DFT results

[r2SCAN+rVV10] a free-standing (100) film of 6 cation layers cut from polar orthorhombic (Pca21) HfO2, polar axis c, with 2 HCl taken up on each face per 25 Å² cell (remark: not checked against measurements): percent change in the distance between cation planes 1 and 2 with respect to the bulk (counting inward from each surface and averaging the two) = 0.9 %, percent change in the distance between cation planes 2 and 3 with respect to the bulk (counting inward from each surface and averaging the two) = 0.3 %, percent change in the distance between cation planes 3 and 4 with respect to the bulk (counting inward from each surface and averaging the two) = 0.2 %
[r²SCAN] antipolar orthorhombic (Pbca) Hf₀.₅Zr₀.₅O₂ doped with 18.8 cat.% Sb, charge-compensated by oxygen vacancies on 4.69% of the O sites, relaxed lattice parameters and positions (zero stress), one Hf₁₃Zr₁₃Sb₆O₆₁ SQS, no configurational averaging (remark: not checked against measurements; the antipolar phase is strongly distorted): E − E_Pca2_1 = 18.5 meV per formula unit
[rev-vdW-DF2] substitutional P on one Si site 0.4 Å below the Si-terminated TaSi₂(10-12) surface: P z-coordinate relative to the top atoms of the clean slab (positive towards vacuum) = -0.40 Å, P offset from the lattice site = 0.07 Å, P–Si NN distance = 2.44 Å, P–Ta NN distance = 2.59 Å, Bader net atomic charge Q(P) = -0.92 e, maximum host-atom displacement = 0.08 Å
[r²SCAN] MnP-type NiSi(010) / about 10 Å of melt-quenched TaN / MnP-type NiSi(010) junction, mean of 3 small-cell samples, bottom→top, close-packed rows parallel (remark: this method missed its lab check; a learned potential made the glass): lowest unrelaxed work of separation among the cuts = 3.60 J/m2, relaxed work of separation at the weakest rigid cut = 2.83 J/m2
[r2SCAN+rVV10] amorphous Al2O3 with 7.2 OH per nm², reaction O-H* + B2H6 → O-B2H5* + H2, 1.11 nm² cell (remark: one patch of a glass that a learned potential made; other bonds change too; the slab has a lower form): H-H separation at the saddle point (bond formed in the reaction) = 0.79 Å, B–O separation at the saddle point for the bond that forms = 1.35 Å, O–H separation at the saddle point for the bond that breaks = 1.76 Å, B–H separation at the saddle point for the bond that breaks = 1.67 Å, lower limit of the transition-state imaginary frequency = 175 cm⁻¹, ZPE(TS) − ZPE(separated reactants) = -0.11 eV
[r²SCAN] interstitial H in amorphous In-Zn oxide (In:Zn = 2:1), charge +1, as a hydroxyl whose O is bonded to In at 2.22 Å, In at 2.25 Å, In at 2.37 Å, with the next O 1.95 Å from H (remark: a learned potential made the glass; this method's wavenumbers just missed their lab check): harmonic wavenumber of the O–H stretching mode = 3398 cm⁻¹, r(O–H) = 0.983 Å, Bader atomic charge of H = 0.61 e
[r²SCAN] titanium disilicide (TiSi₂) (space group Fddd), free-standing (001) slab, 0.64 nm thick,, axes chosen so that a < b < c, slab of 3 atomic layers, ordered N overlayer adsorbed on top at a coverage of 5.1 nm⁻², at 300 K, current in the [1-10] direction, from atomic-sphere projections: relative contribution of adsorbed nitrogen to the ballistic conductance = 2.5 %, fraction of the ballistic conductance carried by layer 1 from the top (Ti/Si) = 40.3 %, fraction of the ballistic conductance carried by layer 2 from the top (Ti/Si) = 28.2 %, fraction of the ballistic conductance carried by layer 3 from the top (Ti/Si) = 28.9 %
[HSE] zinc-blende aluminum monophosphide (space group F-43m), magnesium-for-aluminum substitution, in the q = -1 charge state: nearest-neighbor Mg–P distance (4 P atoms) = 2.47 Å, k_stretch(Mg–P) for the 4 nearest P atoms = 5.2 eV/Å²
[r2SCAN+rVV10] SiO₂(101) (α-cristobalite, single SiOH: 4.9 nm⁻²), Hf atom (in C12H30HfN3; bonded to 3 N, and to 2 O of the surface) of the adsorbed product of the step O-H* + Hf(NEt2)4 → O-Hf(NEt2)3* + HNEt2, at a coverage of 0.61/nm² (remark: the product may have lower forms): minimum Hf–N bond length = 2.02 Å, longest Hf-N bond distance = 2.12 Å, shortest Hf–O_surf bond distance = 1.99 Å, d_max(Hf–O_surf) = 2.52 Å, vertical position with respect to the top non-H surface atom prior to adsorption = 1.4 Å
[ωB97X-D3(BJ)] gaseous Sb(OH)3⁺, doublet, cation of: trihydroxoantimony: zero point energy (ZPE) = 1.068 eV, lowest vibrational frequency in the harmonic approximation = 147 cm⁻¹, maximum harmonic wavenumber ν̃_max = 3795 cm⁻¹
[LAK on r2SCAN geometries] low-density non-crystalline InGaZnO₄ (mass density 5.53 g/cm³), Zn atom (bonded to 4 O; to 5 O without the defect; 3.78 Å from the defect) at interstitial H (charge -1; as a hydroxyl; nearest metals Zn at 2.3 Å, In at 2.6 Å, Zn at 2.9 Å, In at 2.9 Å and Ga at 2.9 Å) (remark: such values missed their lab check; a learned potential made the glass; metals trap two of the electrons, and in HSE06 such forms are almost never as stable as charge +1): ⁶⁷Zn quadrupole coupling constant (C_Q) = 28.4 MHz
[HSE06 on r2SCAN geometries] In-Ga-Zn oxide (amorphous, 1:3:6 metal atomic ratio), O atom (bonded to 1 Ga and 2 Zn; 3.07 Å from the defect) at an O vacancy holding two H (charge +2; as one H on metal and a hydroxyl; the missing O was bonded to 1 Ga and 3 Zn; nearest metals Ga at 1.8 Å, Zn at 2.1 Å, Zn at 2.3 Å, Zn at 2.8 Å and Zn at 3.3 Å) (remark: such values missed their lab check; a learned potential made the glass; the structure isn't a minimum in HSE06): ¹⁷O quadrupolar coupling constant C_Q = 4.33 MHz
[harmonic transition-state theory on rev-vdW-DF2] the reaction RhF6* + Si* → RhF5* + SiF* on Rh(111) (remark: this method missed its lab check on barriers): log10 of the site-normalized forward rate constant in s⁻¹ at unit coverages, 200 °C = 13.0, log10 of the site-normalized forward rate constant in s⁻¹ at unit coverages, 300 °C = 12.9, log10 of the site-normalized forward rate constant in s⁻¹ at unit coverages, 400 °C = 12.8, common logarithm of the rate constant of the back reaction in s⁻¹ per site, at 300 °C and unit coverages = -12.9
[r²SCAN] P substituting for Si at the coincidence interface of tetragonal MoSi2(110) with Ti-terminated TiN(111), one solute atom per 0.71 nm², matched at 4:9 surface cells, rotated by 0.1°, TiN strained by 0.9% and 0.6% (remark: not checked against measurements; an idealized interface, with no sites tried inside the TiN; the conductor would break within itself first): bulk-to-surface segregation energy (substitutional in MoSi₂ to the TiN fracture face, negative when the surface is preferred) = -1.40 eV
[scalar-relativistic Hartree-Fock] an isolated pair of neutral H and Sr atoms, lowest electronic state found, relative to the separate atoms (remark: not checked against measurements): interaction potential at an internuclear distance of 0.25 Å = 503.2 eV, interaction potential at an internuclear distance of 0.3 Å = 345.4 eV, interaction potential at an internuclear distance of 0.35 Å = 250.5 eV, interaction potential at an internuclear distance of 0.4 Å = 187.7 eV, interaction potential at an internuclear distance of 0.45 Å = 143.2 eV, interaction potential at an internuclear distance of 0.5 Å = 110.4 eV
[r2SCAN+rVV10] tetragonal (P42/nmc) HfO2 with Gd on 12.5% of the cation sites and Nb on 12.5% of the cation sites, stress-free, one quasi-random Hf24Gd4Nb4O64 cell (remark: not checked against measurements): smallest pseudocubic lattice constant = 5.096 Å, b_pc (a_pc ≤ b_pc ≤ c_pc) = 5.111 Å, longest edge of the pseudocubic cell = 5.184 Å
[r2SCAN+rVV10] layered hexagonal (held flat) GaN with Y on 16.7% of the cation sites, clamped to the wurtzite phase's (0001) plane at +2% biaxial strain, one quasi-random Ga40Y8N48 cell (remark: not checked against measurements): lattice constant a = 3.350 Å, unit-cell parameter c = 4.911 Å
[HSE] beta-trisilicon tetranitride, hydrogen interstitial defect, charge 0, spin 1/2, about C3h symmetry, nucleus: Si with 4 N at 1.73 to 1.74 Å, 3.06 Å from the atom with the most spin, mean of 6 alike (remark: this charge is never the stable one): spin-up minus spin-down electron count in the atom's Voronoi cell = 0.000 electrons
[GGA-PBEsol] wurtzite AlN with Zn on 12.5% of the cation sites and Ti on 12.5% of the cation sites, stress-free, one quasi-random Al36Zn6Ti6N48 cell: κ_⊥ (static, perpendicular to c, fixed strain) = 10.01, static dielectric constant along c at fixed strain = 12.97
[GGA-PBEsol] TiO₂ (anatase, 12 f.u.) with 2 of the Ti sites occupied by Er and 1 of the O sites vacant, most stable configuration found, fully relaxed cell, P1 symmetry (remark: not checked against measurements; 4f levels left out): calculated band gap = 2.73 eV
[rev-vdW-DF2] gaseous Ga2(OtBu)2(Me)2Cl2, from the crystal with space group P21/c, 2 formula units per primitive cell: permanent dipole moment = 0.00 D, average gallium–chlorine bond length = 2.190 Å, average gallium–oxygen bond length = 1.945 Å, average gallium–carbon bond length = 1.952 Å
[r²SCAN] Ga-Zn-O in the amorphous phase (Ga:Zn at. ratio 2:1), O atom (bonded to 3 Ga and 1 Zn; to 2 Ga and 1 Zn without the defect; 2.83 Å from the defect) at interstitial H (charge -1; as H on metal; nearest metals Ga at 1.6 Å, Zn at 1.8 Å, Ga at 2.9 Å, Ga at 3.2 Å and Zn at 3.2 Å) (remark: not checked against measurements; a learned potential made the glass; usually not the lowest form at this charge; includes a lasting rearrangement of the glass; without the cell's charged background, about 0.2 eV higher per unit of positive charge; with the core hole its sign may differ): initial-state ΔBE(O 1s) vs. the O mean in the defect-free film = -0.69 eV, initial-state O 1s core-level binding energy shift relative to the same atom in the defect-free structure = -0.17 eV
[r2SCAN + Boltzmann transport with electron-phonon scattering] AuHf (space group P4/nmm) (remark: this method missed its lab check on Hall coefficients for a constant mean free path): ordinary Hall coefficient for B ∥ a and ω_cτ ≪ 1 at 295 K (R_H < 0 for electrons) = 0.078 ×10⁻¹⁰ m³/C, ordinary part of the weak-field Hall coefficient at 295 K for H//c (R_H < 0 if electron-like) = 1.54 ×10⁻¹⁰ m³/C, ordinary Hall coefficient R_0 in the weak-field limit at 295 K, averaged over directions (negative for electron-like carriers) = 0.564 ×10⁻¹⁰ m³/C, 295 K Hall mobility calculated from directional means (phonon scattering only) = 3.6 cm²/Vs
[RPBE + transition-state theory with r2SCAN vibrations] Si adatom on the Si-terminated (110) surface of I4/mmm Pt₂Si, ideal surface with the energetically preferred termination (remark: the same calculation in r2SCAN missed its lab check on pure metals' adatoms; the barrier is too low for transition-state theory): log10 D_defect (cm²/s) at 300 °C, ∥ [-110] = -4.8, log10(δD_s / cm³ s⁻¹) at 100 °C along [-110], stoichiometric crystal = -33.8, log10(δD_s / cm³ s⁻¹) at 300 °C along [-110], stoichiometric crystal = -25.8, log10(δD_s / cm³ s⁻¹) at 400 °C along [-110], stoichiometric crystal = -23.5